When gaseous CoF2Cl (name: chlorodifluorocobalt) is calculated with r²SCAN-D4//ωB97X-D3(BJ) (remark: not checked against measurements; this method's vertical and adiabatic electronic energies are in an impossible order, so at least one is poor), the vertical IE is 11.64 eV.
We ran PBE0-D3(BJ)//ωB97X-D3(BJ) on gaseous Hf(vinyl)(NMe2)3 (name: tris(dimethylamido)(vinyl)hafnium) (remark: not checked against measurements) and found that its vertical IE is 7.46 eV and its adiabatic IP is 6.94 eV.
We ran r²SCAN-D4//ωB97X-D3(BJ) on gaseous S(NHMe)(NEtMe) (name: (ethylmethylamido)(methylamido)sulfur) (remark: not checked against measurements) and found that its vertical IE is 7.95 eV and its adiabatic IP is 6.97 eV.
When gaseous HfCl4(PH3) (name: tetrachloro(phosphine)hafnium) is calculated with CCSD(T)//ωB97X-D3(BJ) (remark: not checked against measurements), the vertical IE is 10.66 eV, the adiabatic IP is 9.81 eV, the vertical electron affinity EA_v is 0.48 eV, the adiabatic electron affinity is 1.04 eV and the vertical electron detachment energy of the anion is 1.78 eV.
We ran CCSD(T)//ωB97X-D3(BJ) on gaseous Hf(NMe2)(OEt) (name: (dimethylamido)(ethoxo)hafnium) (remark: not checked against measurements) and found that its vertical IE is 6.32 eV and its adiabatic IP is 6.02 eV.
We ran CCSD(T)//ωB97X-D3(BJ) on gaseous SeCl(OSiMe3) (name: chloro(trimethylsiloxo)selenium) (remark: not checked against measurements) and found that its vertical IE is 8.67 eV, its adiabatic IP is 8.25 eV, its vertical electron affinity EA_v is 0.08 eV, its adiabatic electron affinity is 1.81 eV and its vertical electron detachment energy of the anion is 3.55 eV.
When gaseous MnCp(CO)(PH3) (name: carbonyl(cyclopentadienyl)(phosphine)manganese) is calculated with r²SCAN-D4//ωB97X-D3(BJ) (remark: not checked against measurements; a ground state's spin is unsure; this method's vertical and adiabatic electronic energies are in an impossible order, so at least one is poor), the vertical IE is 6.47 eV and the adiabatic IP is 6.71 eV.
We ran B2GP-PLYP-D3(BJ)//ωB97X-D3(BJ) on gaseous SeH(NHtBu) (name: (tert-butylamido)hydridoselenium) (remark: not checked against measurements) and found that its vertical IE is 8.81 eV, its adiabatic EA with the anion optimized to a complex of weakly interacting fragments is 0.35 eV and its vertical electron detachment energy of the weakly bound anionic fragment complex is 2.55 eV.
When gaseous LaH(OEt)2 (name: diethoxohydridolanthanum) is calculated with ωB97M-V//ωB97X-D3(BJ) (remark: not checked against measurements), the vertical IE is 8.29 eV, the AIE (cation rearranges) is 6.85 eV, the vertical electron affinity EA_v is 0.36 eV, the adiabatic electron affinity is 0.43 eV and the vertical electron detachment energy of the anion is 0.54 eV.
When gaseous Hf(NiPr2)(OMe)3 (name: (diisopropylamido)trimethoxohafnium) is calculated with B2GP-PLYP-D3(BJ)//ωB97X-D3(BJ) (remark: not checked against measurements), the vertical IE is 7.38 eV and the adiabatic IP is 6.84 eV.
When gaseous LaCp2(SiH3) (name: bis(cyclopentadienyl)(silyl)lanthanum) is calculated with ωB97M-V//ωB97X-D3(BJ) (remark: not checked against measurements), the vertical IE is 7.38 eV, the AIE (cation rearranges) is 6.77 eV, the vertical electron affinity EA_v is 0.51 eV, the adiabatic electron affinity is 0.68 eV and the vertical electron detachment energy of the anion is 0.65 eV.
We ran ωB97M-V//ωB97X-D3(BJ) on gaseous S(NMe2)2 (name: bis(dimethylamido)sulfur) (remark: not checked against measurements) and found that its vertical IE is 8.25 eV and its adiabatic IP is 7.25 eV.